Q: What does r²SCAN+rVV10 give for a shorted capacitor of wurtzite AlN (0001) between Pt(111) electrodes (8 cation planes thick, fcc Pt strained to fit the film, abrupt single-domain model, with 1/3 N removed and 1/3 O added for each outermost cation at its top interface, polarized away from the top interface, planes counted from the interface that the polarization points away from) (remark: not checked against measurements; an electrode reconstructed)?
A: The polar cation–anion offset (out of plane, cation plane no. 2) is 0.59 Å, the polar cation–anion offset (out of plane, cation plane no. 3) is 0.59 Å, the polar cation–anion offset (out of plane, cation plane no. 4) is 0.59 Å, the polar cation–anion offset (out of plane, cation plane no. 5) is 0.59 Å, the polar cation–anion offset (out of plane, cation plane no. 6) is 0.59 Å and the polar cation–anion offset (out of plane, cation plane no. 7) is 0.59 Å.